{"compound": "an O vacancy with added 2 H near the interface of amorphous HfO2 on amorphous InGa3Zn2O8", "system": "2.5 Å into the amorphous InGa3Zn2O8 from interface 1", "method": "HSE", "remark": "one site in one model; includes a wider rearrangement of the stack; a lower structure may be missing; the passivant doesn't stay bonded at the defect; not checked against measurements", "binding energy (positive if bound) relative to 2 separate atoms of interstitial H 4.9 Å into the amorphous InGa3Zn2O8 (Fermi level at the VBM of amorphous InGa3Zn2O8) [eV]": -0.17, "binding energy (positive if bound) relative to 2 separate atoms of interstitial H 4.9 Å into the amorphous InGa3Zn2O8 (Fermi level at mid-gap of amorphous InGa3Zn2O8) [eV]": -0.17}